CaPt3Si (P4mm) by r²SCAN -> calculated E$_{g}$ 0.00 eV
AlHg$_{4}$Tl$_{2}$Cl$_{9}$ (P1) by HSEsol -> calculated E$_{g}$ 4.12 eV
YGaAl (P63/mmc) by r²SCAN -> calculated E$_{g}$ 0.00 eV
SiB$_{6}$As (P-1) by HSE06 -> calculated E$_{g}$ 3.40 eV
Cr$_{3}$Mg$_{10}$S$_{13}$ (R3) by r²SCAN -> calculated E$_{g}$ 0.34 eV
CdMgS$_{2}$ (P-4m2) by HSE06 -> calculated E$_{g}$ 3.15 eV
double perovskite AlSr$_{2}$SbO$_{6}$ by G0W0 with spin-orbit coupling -> calculated E$_{g}$ 5.06 eV
Cu3Au3Nb2Se8 (P-43m) by HSE06 -> calculated E$_{g}$ 1.96 eV
ScTi2B4C (R-3m) by r²SCAN -> calculated E$_{g}$ 0.00 eV
aluminium antimonate (Pbcn) by HSE06 -> calculated E$_{g}$ 3.34 eV
BeMgO$_{2}$ (I-42d) by DD-RSH-CAM -> calculated E$_{g}$ 8.64 eV
NaCl-type caesium hydride by r2SCAN+rVV10 -> calculated E$_{g}$ 2.55 eV; vs expt.: band gap = 4.4 eV (at zero pressure)
Ti$_{2}$CoBiSr$_{2}$O$_{9}$ (P-3m1) by HSE06 -> calculated E$_{g}$ 3.65 eV
yttrium sesquisulfide (Pbcn) by TASK -> calculated E$_{g}$ 3.21 eV; vs expt.: Y2S3 (monoclinic, P21/m): band gap = 2.58 eV
MgGa11Nb3O24 (Cm) by HSE06 -> calculated E$_{g}$ 2.06 eV
lead difluoride (Fm-3m) by DD-r2SCANH with spin-orbit coupling -> calculated E$_{g}$ 6.91 eV; vs expt.: band gap = 5.0 eV (cubic)
Zn$_{2}$SiSe$_{4}$ (I-4) by G0W0 with spin-orbit coupling -> calculated E$_{g}$ 3.15 eV
Ga$_{2}$ZnSiSb$_{4}$ (I-42m) by HSE06+D3 -> calculated E$_{g}$ 1.08 eV
Ta$_{3}$O$_{7}$F (Cmmm) by HSE06 -> calculated E$_{g}$ 3.77 eV
SnRbF$_{3}$ (Pnma) by DD-r2SCANH with spin-orbit coupling -> calculated E$_{g}$ 6.35 eV
BaMgBiH (P4/nmm) by HSE06 -> calculated E$_{g}$ 1.20 eV
Mn$_{2}$CaN$_{2}$ (P-3m1) by HSE06 -> calculated E$_{g}$ 1.37 eV
Al$_{3}$AgSb$_{2}$Te$_{2}$ (P-4m2) by DD-r2SCANH with spin-orbit coupling -> calculated E$_{g}$ 1.65 eV
MgAgLuTe$_{3}$ (P6$_{3}$mc) by HSE06 -> calculated E$_{g}$ 2.03 eV
LiIrSe2 (R-3m) by HSE06 -> calculated E$_{g}$ 1.72 eV
Ca2SnO4 (Pbam) by HSE06 -> calculated E$_{g}$ 4.50 eV; vs expt.: band gap = 5.05 eV
Pb3W2O9 (R-3c) by r2SCANh -> calculated E$_{g}$ 4.19 eV
VTiO$_{4}$ (Aem2) by r²SCAN -> calculated E$_{g}$ 0.66 eV
ZrSr$_{2}$GeO$_{6}$ (Fm-3m) by PBE0 -> calculated E$_{g}$ 6.74 eV
AlAgGe$_{2}$P$_{4}$ (I-42m) by HSE06+D3 -> calculated E$_{g}$ 0.84 eV
BaCaSi (P4/nmm) by r2SCAN+rVV10 -> calculated E$_{g}$ 0.16 eV
TaScLaBaO$_{6}$ (F-43m) by r²SCAN -> calculated E$_{g}$ 0.00 eV